At the r2SCAN meta-GGA level, trigonal WTaSi4C6 (space group P3m1, no. 156) shows a mass per unit volume of 6.653 g/cc, an average distance from each atom to its closest neighbor of 1.921 Å, an a of 3.128 Å, a lattice parameter c of 16.18 Å and a mean distance between the tantalum site and the 4 closest atoms of 2.070 Å. At the r²SCANh level, triclinic MgAuF5 (space group P-1, no. 2) shows a theoretical bandgap of 3.73 eV. At the HSE06 hybrid DFT level, orthorhombic LuScMn4C4 (space group F222, no. 22) (+1.2% (001) biaxial strain) shows a mean atomic volume of 10.8 Å^3/atom. According to r2SCAN meta-GGA, rhombohedral ZnSc2SnO6 (space group R3, no. 146) (cell parameters taken from ZnIn2SnO6) has an electron effective mass m* of 0.44 m0. At the GGA-PBEsol level, rhombohedral NaUSe4 (space group R-3m, no. 166) shows a N(E) within ~0.2 eV of EF of 1.064 states/eV per atom. According to GGA-PBEsol, La2ZnIrO6 (space group P21/c) (at 7.5 GPa) has a net magnetization of 0.09 μB per atom. According to GGA-PBEsol, tetragonal FeAl2B2 (space group P4/mbm, no. 127) has a mean atomic volume of 9.4 Å^3/atom. According to GGA-PBEsol, U2Ru2Ga (space group P4/mbm) has a lowest ω_opt(Γ) (< 0 if imaginary) of 59.04 cm⁻¹. At the GGA-PBEsol level, trigonal CsKRhF6 (space group P3m1, no. 156) (+1.5% [0001]/[1-100] shear strain) shows a net magnetization of 0.11 μB per atom. According to r2SCAN meta-GGA, hexagonal Ta4V3 (space group P6/mmm, no. 191) has a stiffness matrix element C33 of 335.7 GPa, a stiffness matrix element C44 of 68.87 GPa, a VRH Poisson's ratio of 0.366, a polycrystalline longitudinal sound velocity of 4.691 km s⁻¹, an aggregate shear-wave velocity VS of 2.155 km s⁻¹ and an elastic-constant Debye temperature TD of 286.0 K. According to GGA-PBEsol, rhombohedral InGa3Al3As7 (space group R3m, no. 160) has an elastic-constant Debye temperature TD of 330.4 K. At the MS-B86bl level, orthorhombic Li2SiTe3 (space group Imm2, no. 44) shows a mean atomic volume of 30.5 Å^3/atom. According to EAM (force field), orthorhombic PdCoPt4 (space group Pmmm, no. 47) has a G_Hill of 70.46 GPa, a Hill-averaged Young's modulus of 194.9 GPa, a VRH Poisson's ratio of 0.383, a polycrystalline longitudinal sound velocity of 4.497 km s⁻¹, an aggregate shear-wave velocity VS of 1.957 km s⁻¹ and an elastic-constant Debye temperature TD of 271.6 K. At the GGA-PBEsol level, wurtzite MgTe (remark: without LO-TO splitting) shows an ω_max(Γ) of 261 cm⁻¹. At the HSE06 hybrid DFT level, tetragonal CoSn4 (space group P4/nbm, no. 125) (+1% (001) biaxial strain) shows a mean atomic volume of 22.1 Å^3/atom. At the MVS level, monoclinic Ca5P8 (space group C2/m, no. 12) (+1% (001) biaxial strain) shows an electron effective mass m* of 0.50 m0. According to PET-OMat-S (machine-learned potential), orthorhombic VIr2NbO8 (space group Cmm2, no. 35) has a lowest ω_opt(Γ) (< 0 if imaginary) of 145.8 cm⁻¹. According to r2SCAN meta-GGA, monoclinic TaNi7 (space group C2/m, no. 12) (opposite spins on successive (010) layers) has a mean atomic volume of 11.3 Å^3/atom. According to MACE-MPA-0 (machine-learned potential), Ir3CuAl6 (space group P3m1) (+1% biaxial strain in the (0001) plane) has a mean atomic volume of 15.9 Å^3/atom. At the mBJ level, orthorhombic ZnSiN2 (space group Pna21) (+3% shear strain between [001] and [100]) shows an electron effective mass m* of 0.37 m0. At the r2SCAN meta-GGA level, Co2BiSbO6 (space group R-3) (no spin) shows a mean atomic volume of 13.3 Å^3/atom. At the PET-OMat-S (machine-learned potential) level, hexagonal CaNiSi2 (space group P6_3/mmc, no. 194) (remark: without LO-TO splitting) shows an ω_max(Γ) of 325 cm⁻¹. According to GGA-PBEsol, Ca4SbS2Cl (space group I4/mmm) has a stiffness matrix element C13 of 17.64 GPa, a stiffness matrix element C33 of 97.25 GPa, a stiffness matrix element C44 of 23.44 GPa, a VRH Poisson's ratio of 0.233, a polycrystalline longitudinal sound velocity of 5.295 km s⁻¹ and an aggregate shear-wave velocity VS of 3.126 km s⁻¹. According to GGA-PBEsol, Al4PAsSb2 (space group Cm) (+3% uniaxial strain along [001]) has a theoretical direct gap Eg,dir of 0.901 eV.